Simulation summary

[GGA-PBEsol] MnWPtNi [Pmmm] (remark: doubtful): magnetocrystalline anisotropy (positive for an easy axis) = 0.205 meV/atom, magnetocrystalline anisotropy per volume (positive for an easy axis) = 2.546 MJ/m³
[GGA-PBEsol] Co2NiPd [Pmm2] (remark: doubtful): magnetocrystalline anisotropy (positive for an easy axis) = 0.103 meV/atom, magnetocrystalline anisotropy per volume (positive for an easy axis) = 1.427 MJ/m³
[GGA-PBEsol] Pt2Ni [I4/mmm] (remark: doubtful): magnetocrystalline anisotropy (positive for an easy axis) = -0.060 meV/atom, magnetocrystalline anisotropy per volume (positive for an easy axis) = -0.705 MJ/m³
[rVV10] Mn₂SSe₂ [R3̄m], 2D form, 2-layer (remark: doubtful): magnetocrystalline anisotropy (positive for an easy axis) = -0.057 meV/atom, magnetocrystalline anisotropy per area of the film (positive for an easy axis) = -0.823 mJ/m²
[GGA-PBEsol] FeCo4Si3 [Cmmm] (remark: doubtful): magnetocrystalline anisotropy (positive for an easy axis) = -0.057 meV/atom, magnetocrystalline anisotropy per volume (positive for an easy axis) = -0.884 MJ/m³
[LDA] Co [Fm-3m], (111) surface, 8.0 Å film (remark: doubtful): magnetocrystalline anisotropy (positive for an easy axis) = 0.092 meV/atom, magnetocrystalline anisotropy per area of the film (positive for an easy axis) = 1.167 mJ/m²
[GGA-PBEsol] ordered Fe₆GaSi₀.₅Ge₀.₅ [I4/mmm] (remark: doubtful: differences from other cells or methods may come from unequal k-meshes, smearings or other settings): magnetocrystalline anisotropy (positive for an easy axis) = -0.002 meV/atom, magnetocrystalline anisotropy per volume (positive for an easy axis) = -0.032 MJ/m³
[LDA] Mn4Co8ZnIn3 [Pm-3m]: magnetocrystalline anisotropy (positive for an easy axis) = 0.000 meV/atom, magnetocrystalline anisotropy per volume (positive for an easy axis) = 0.000 MJ/m³, orbital moment of the most magnetic element = 0.021 μB, energy of mixing from MnCo2Zn and MnCo2In in the Fm-3m structure = 6.452 meV/atom, Poisson's ratio (Hill average) = 0.334, longitudinal speed of sound in a polycrystal = 5.745 km/s
[GGA-PBEsol] Co₄Ni₃Pd [P6̄m2] (remark: doubtful): magnetocrystalline anisotropy (positive for an easy axis) = 0.076 meV/atom, magnetocrystalline anisotropy per volume (positive for an easy axis) = 1.106 MJ/m³
[GGA-PBEsol] MnAu5Al [P4/mmm] (remark: doubtful): magnetocrystalline anisotropy (positive for an easy axis) = -0.149 meV/atom, magnetocrystalline anisotropy per volume (positive for an easy axis) = -1.392 MJ/m³
[rVV10] Sc₃Hf₃MnTe₂ [P6̄2m] (remark: doubtful: the result may have an error that comes from the set-up or the analysis): magnetocrystalline anisotropy (positive for an easy axis) = 0.020 meV/atom, magnetocrystalline anisotropy per volume (positive for an easy axis) = 0.146 MJ/m³
[GGA-PBEsol] MnCrPt₆ [P4/mmm] (remark: doubtful): magnetocrystalline anisotropy (positive for an easy axis) = 0.100 meV/atom, magnetocrystalline anisotropy per volume (positive for an easy axis) = 1.111 MJ/m³